monoclinic Tl₂CeCu₂S₄ [C2/m] by DFT-r2SCAN → field gradient Vzz (Tl) -3.36 ×10²¹ V/m², field gradient's asymmetry (Tl) 0.04, field gradient Vzz (Cu) -0.82 ×10²¹ V/m², field gradient's asymmetry (Cu) 0.77, quadrupole coupling size (Cu) 4.38 MHz, highest NQR line (Cu) 2.40 MHz
orthorhombic Tl₃Mg₂Cl₇ [Cmmm] by r²SCAN+rVV10 → field gradient Vzz (Mg) 0.55 ×10²¹ V/m², field gradient's asymmetry (Mg) 0.77, quadrupole coupling size (Mg) 2.64 MHz, highest NQR line (Mg) 0.725 MHz